Calculated properties

1. Ni3Al in Pm-3m, interstitial Br, under 1 bar of Br2, if no compound forms: RPBE on rescaled r2SCAN geometries (remark: not checked against measurements; run without spin, though r2SCAN would give the crystal moments; the small cell strains the interstitial, raising its energy) log₁₀ solubility of Br (Br/host atomic ratio) at 100 °C -80.3, log₁₀ solubility of Br (Br/host atomic ratio) at 400 °C -46.8, log₁₀ solubility of Br (Br/host atomic ratio) at 800 °C -31.2
2. gas-phase dissociative electron attachment e⁻ + TiH(vinyl)3 → Ti(vinyl)3 + H⁻: PBE0-D3(BJ)//ωB97X-D3(BJ) (remark: not checked against measurements) 0 K thermochemical limit for the reaction 1.80 eV
3. amorphous In-Ga-Zn-O (In:Ga:Zn = 4:2:3), Zn atom (bonded to 4 O; to 5 O without the defect; 2.73 Å from the defect) at an O vacancy (charge +2; the missing O was bonded to 1 In, 1 Ga and 1 Zn; nearest metals In at 2.3 Å, Zn at 2.7 Å, Zn at 2.7 Å, Ga at 3.2 Å and Ga at 3.4 Å): LAK on r2SCAN geometries (remark: such values missed their lab check; a learned potential made the glass; includes a lasting rearrangement of the glass) electric quadrupole interaction constant C_Q(⁶⁷Zn) 38.8 MHz
4. amorphous In-Ga-Zn-O (In:Ga:Zn = 3:2:1), H atom (neighbours In at 1.77 Å (which has 5 O), Ga at 1.87 Å (4 O); nearest O at 2.42 and 2.43 Å; H at 2.13 Å) at an O vacancy holding two H (charge 0; as two H on metals; the missing O was bonded to 3 In and 1 Ga; nearest metals In at 2.1 Å, Ga at 2.2 Å, In at 2.4 Å, In at 2.4 Å and Ga at 3.7 Å): LAK on r2SCAN geometries (remark: such values missed their lab check, which had only other elements; a learned potential made the glass) nuclear quadrupole coupling constant C_Q of ²H 0.076 MHz, asymmetry ηQ of the quadrupole coupling tensor 0.09
5. amorphous In-Ga mixed oxide with a molar In-to-Ga ratio of 1:2, In atom (bonded to 5 O; to 6 O without the defect; 3.38 Å from the defect) at interstitial H (charge -1; as a hydroxyl; nearest metals Ga at 2.5 Å, In at 2.7 Å, Ga at 3.1 Å, In at 3.2 Å and Ga at 3.2 Å): r2SCAN (remark: such values missed their lab check, which had only other elements; a learned potential made the glass; the structure isn't a minimum in HSE06; metals trap two of the electrons, and in HSE06 such forms are almost never as stable as charge +1; includes a lasting rearrangement of the glass) QCC C_Q for In-115 375 MHz, asymmetry ηQ of the quadrupole coupling tensor 0.75
6. amorphous In-Zn mixed oxide with a molar In-to-Zn ratio of 1:3, In atom (neighbours O at 2.07, 2.09, 2.18 and 2.21 Å; nearest metal Zn at 2.99 Å; 2.61 Å from the defect) at an O vacancy holding one H (charge 0; as H on metal; the missing O was bonded to 2 In and 2 Zn; nearest metals In at 2.0 Å, Zn at 2.1 Å, Zn at 2.3 Å, In at 2.6 Å and Zn at 2.7 Å): r2SCAN (remark: a learned potential made the glass; it may ionize in a larger cell; this form is never the stable one in HSE06) s-projected atomic spin population (PAW sphere) 0.034 electrons, p component of the local spin magnetization in the PAW sphere 0.034 electrons, d-orbital spin population in the atom's PAW sphere 0.013 electrons
7. isolated slab with 6 metal-atom layers built from bulk ferroelectric Pca21 Hf₀.₅Zr₀.₅O₂ in the (010) orientation, polar axis along c, alternating Hf and Zr planes, 1 HCl adsorbed per 27 Å² surface cell on each side: r2SCAN+rVV10 (remark: not checked against measurements; the bare film is only metastable) average adsorption energy E_ads per HCl molecule, referenced to the clean slab (negative if favourable) -2.230 eV
8. a Si dangling bond (backed by three O) with added H near the interface of SiO2 on Si(001) under 1.5% biaxial tension, 3.6 Å into the amorphous SiO2 from interface 2: r2SCAN (remark: one site in one model; a lower structure may be missing; the same calculation in HSE06 missed its lab check) energy of the passivation reaction with respect to free H₂ molecules, for a Fermi level at the center of the Si bandgap (negative values exothermic) -1.89 eV
9. HfSiO₄ in I4₁/amd, no. 141, Ti_Hf-V_O pair, charge -1, spin 1/2, about Cs symmetry, nucleus: O with 1 Si at 1.61 Å, 1 Ti at 2.13 Å and 1 Hf at 2.20 Å, 2.13 Å from the atom with the most spin, mean of 2 alike: PBEsol on HSE06 geometries (remark: the sign means little, as η is near 1) CQ(¹⁷O) 2.78 MHz
10. 4H-SiC in P6₃mc, no. 186, Si-site vanadium neighboring a C vacancy, at the hexagonal C site and the quasi-cubic Si site, total magnetic moment 1 μB (charge +2) and 2 μB (charge +1), metastable state of charge +1: HISS (remark: this method missed its lab check) (+/2+) thermodynamic transition level above the valence band edge 0.44 eV, (+/2+) thermodynamic transition level below the conduction band edge 3.24 eV
11. zinc-blende CdTe in F-43m, Er on Cd's site: r2SCAN+rVV10 QTAIM charge of the Er atom with the defect in the +1 charge state 1.77 e
12. amorphous In-Zn oxide (In:Zn = 5:1), O atom (bonded to 3 In; 3.16 Å from the defect) at an O vacancy (charge 0; the missing O was bonded to 3 In; nearest metals In at 1.6 Å, In at 1.7 Å, In at 2.0 Å and In at 3.8 Å): r2SCAN (remark: not checked against measurements; a learned potential made the glass; with the core hole its sign may differ) initial-state O 1s core-level binding energy shift relative to the O average in the defect-free film -0.21 eV, change in the atom's initial-state O 1s binding energy on introducing the defect 0.10 eV
13. gas-phase silylation Pt(MeCp)(CH3)3 + SiHCl3 → Pt(SiCl3)(MeCp)(CH3)2 + CH4: ωB97X-D3(BJ) entropy of reaction at 298 K and 1 bar -35.0 J/(mol K), ΔZPE_rxn 1.9 kJ/mol
14. clean m-HfO₂(001), Cl atom (bonded to Ta, and to Hf of the surface; Cl-Ta 2.41 Å, Cl-surface Hf 2.79 Å) of intact adsorbed TaCl5, θ = 0.95 nm⁻²: PBEsol ΔSCF on r2SCAN+rVV10 geometries (remark: not checked against measurements; the surface is metastable, as it has a lower form; at best metastable, as a reacted form is lower) EB(Cl 2p3/2) minus mean EB of the 5 Cl bonded to Ta in gaseous TaCl₅ -0.78 eV
15. second transition state in the aqueous cleavage of the B-N bond of B(NH2)2-NHB(NH2)2 (a cluster model of boron nitride) by water (helped by H3PO4), 3 further explicit waters, etchant at 1 mol/L, associative path; at this point: H transfer: B3LYP-D4/C-PCM length of the B–N bond to the leaving group 1.516 Å, imaginary frequency magnitude 191 cm^-1
16. zinc-blende SiGe in F-43m, no. 216, Tc_Si defect, an ordered alloy, charge 0, spin 1/2, about D2d symmetry, nucleus: Ge with 4 Si at 2.40 to 2.41 Å, 6.06 Å from the atom with the most spin, mean of 8 alike: r2SCAN on HSE06 geometries local spin population from Voronoi analysis -0.002 electrons
17. ZrO₂ (polar orthorhombic Pca2₁) doped with Ba on 6.25% of the cation sublattice and charge-balanced by vacancies on 3.12% of O sites, ε = +2% (biaxial), (001) film, Zr₃₀Ba₂O₆₂ SQS supercell, uniform P reversal, oxygen moving across the cation planes via a Pbcm structure: LDA (remark: not checked against measurements) activation barrier for ferroelectric switching 113.6 meV per formula unit, energy of the switched state referenced to the as-built state, dopants staying on the same sites 0.1 meV per formula unit, c-axis spontaneous polarization, half the polarization change on switching 62.2 μC/cm2
18. baddeleyite (ZrO₂), La_Zr-V_O pair, charge 0, spin 1/2, on the O site with 3 Zr at a mean 2.09 Å, about C1 symmetry, nucleus: O with 4 Zr at 2.16 to 2.31 Å, 5.65 Å from the atom with the most spin: PBEsol on HSE06 geometries isotropic part of the ¹⁷O hyperfine tensor -18.8 MHz, uniaxial hyperfine constant b of the oxygen-17 nucleus (A∥ = a + 2b) -1.89 MHz, CQ(¹⁷O) -0.90 MHz, local spin population from Voronoi analysis 0.016 electrons
19. c-In₂O₃, Hg_In defect, charge 0, spin 1/2, on the In site with 6 O at a mean 2.19 Å, about C2 symmetry, nucleus: In with 6 O at 2.12 to 2.23 Å, 2.23 Å from the atom with the most spin, mean of 2 alike: r2SCAN on HSE06 geometries (remark: the isotropic part lacks core polarization) isotropic part of the ¹¹⁵In hyperfine interaction -60.9 MHz, axial hyperfine parameter b for indium-115 (with A∥ = a + 2b) -0.59 MHz
20. single iron adatom supported on monolayer ZrS₂ in the 1T phase: r2SCAN+rVV10 (remark: may depend on the cell and k-mesh) shortest distance to an S atom at the transition state of the lowest-barrier hop 2.18 Å, adatom height at the transition state of the easiest hop, relative to the clean surface's outermost atom 0.89 Å, Bader partial charge at the lowest-barrier hop's transition state 0.76 e, absolute value of the Hirshfeld-projected spin moment on the adatom, easiest-hop TS 3.01 μ_B
21. Pca2₁ HfO₂ with Y on 6.25% and Ta on 6.25% of the cation sites, (001) film, -2% epitaxial strain, one Hf₂₈Y₂Ta₂O₆₄ SQS supercell: r2SCAN+rVV10 Q_Bader(Hf), mean 2.73 e
22. normal Si-Si bond near the interface between SiO₂ and Si₀.₇₅Ge₀.₂₅(001) strained to the Si lattice constant, 1.5 Å into the Si0.75Ge0.25 from interface 1, total charge 0, reaction: Si-Si + H2 → Si-H + H-Si: r2SCAN (remark: one path at one site in one model; not checked against measurements) initial-state energy relative to the isolated neutral site and gas-phase H₂ 1.24 eV, ΔETS vs. neutral site + H₂(g) 2.29 eV, energy change from the isolated neutral site and gaseous H₂ to the final state 0.83 eV
23. homogeneous gas-phase protolytic reaction between RuOF₄ and HI producing RuOF₃I and HF: PBE0-D3(BJ)//ωB97X-D3(BJ) (remark: the same calculation in ωB97M-V missed its lab check on activation energies; part of the path wasn't followed, so the barrier may be higher) ΔH‡(298 K) relative to separated reactants on the singlet surface 37.0 kJ/mol
24. AlCl₃F on Al/Ru-terminated RuAl(110): optB88-vdW//rev-vdW-DF2 (remark: the same calculation in rev-vdW-DF2 missed its lab check) formation energy (reference phases: Al(s), HCl(g), HF(g), H₂(g)) -6.87 eV
25. aqueous cleavage of the Ge-Ge bond of GeH2-Ge on an edge of a ten-atom cage cut from germanium and capped with H, as on a (100) face (a cluster model of germanium) by F⁻, with 3 extra water molecules treated explicitly, 1 mol L⁻¹ etchant, direct pathway involving no adduct: ωB97M-V/C-PCM//B3LYP-D4 (remark: this method missed its lab check) ΔG of the reactant complex vs. separated reactants (25 °C) 48.4 kJ/mol, ΔG(INT1) relative to the separated reactants, bond broken with a new group on the center, 25 °C 118.1 kJ/mol, second-intermediate free energy referenced to the free reactants (bond broken, entering group bonded to the centre, 25 °C) 125.4 kJ/mol, free energy of the third transition state (Ge-F bond breaking with hydrogen transfer) with respect to the isolated reactants at 25 °C 150.9 kJ/mol, ΔG of the product complex vs. separated reactants (25 °C) 90.4 kJ/mol
26. α-cristobalite SiO2(101) with 4.9 single silanols per nm², band of the Hf-O stretch of OH bonded to Hf (one mode per cell) at the reacting site after the step O-Hf(C5H5)(NMe2)(OH)* + H2O → O-Hf(C5H5)(OH)2* + HNMe2 (earlier: HfCp(NMe2)3 binds at O-H and loses NMe2 as HNMe2, then H2O replaces the grafted group's NMe2 with OH, releasing HNMe2), 1.6 nm² cell: r2SCAN+rVV10 (remark: not checked against measurements; the product may have lower forms; less sure, as it couples to atoms that were held) per-cell infrared absorption intensity for light polarized normal to the surface 0.1 km/mol
27. attack of HF₂⁻ on SiF₃-OGa(OH)₂(H₂O) (a cluster representing gallium silicate) that breaks the Si–O bond in water, extra explicit waters: 3, etchant: 1 M, mechanism: associative, path: alternative to the lowest found: PBE0-D3(BJ)/SMD//B3LYP-D4 (remark: this method missed its lab check; the metal has fewer neighbors than in many solids, so may react far more easily than its film; the metal may hold too few waters; forms with a further bridge, which can be much lower, were left out) ΔG‡ at 25 °C (maximum rise in G from the reactants or any prior minimum) 46.5 kJ/mol
28. gas-phase oxidative addition TaHCp2 + Si2H6 → TaH(SiH3)2Cp2: ωB97X-D3(BJ) (remark: spin-contaminated) ΔS‡ (298 K, 1 bar, singlet path, vs. separated reactants) -177.5 J/(mol K), zero-point energy correction to the activation enthalpy from separated reactants (singlet pathway) 4.7 kJ/mol
29. O diffusion along the coherent interface of Cu(111) with two sheets of h-BN, near-coincidence 1:1 cell, rotated through 0°, BN layer under 0.7% and 0.7% in-plane strain: r2SCAN+rVV10 (remark: the same calculation in r2SCAN missed its lab check; an idealized interface) O interstitial migration barrier along [-101] 0.61 eV, O interstitial migration barrier along [1-21] 0.61 eV
30. CH₃CHCHC(CH₃)O adsorbed on Al/Cu-terminated η2-CuAl (001) (b < c < a axis convention): detailed balance with unit sticking on optB88-vdW//rev-vdW-DF2 (remark: the same calculation in rev-vdW-DF2 missed its lab check on binding energies) log10(kd/s⁻¹) for desorption at 200 °C -12.2, log10(kd/s⁻¹) for desorption at 300 °C -6.8, log10(kd/s⁻¹) for desorption at 400 °C -3.0
31. post-reaction complex of the gas-phase protolysis YCl₃ + HI → YCl₂I + HCl, S = 0: ωB97M-V//ωB97X-D3(BJ) (remark: not checked against measurements) 298 K enthalpy referenced to the isolated reactants -51.1 kJ/mol
32. rutile SnO2 in P42/mnm, Cr on Sn's site, charge -1, spin 3/2, about D2h symmetry, nucleus: Sn with 6 O at 2.03 to 2.09 Å, 3.68 Å from the atom with the most spin, mean of 4 alike: HSE06 local spin population from Voronoi analysis 0.002 electrons, s-projected spin magnetization within the atom's PAW sphere 0.001 electrons, integrated p spin density inside the atomic PAW sphere 0.001 electrons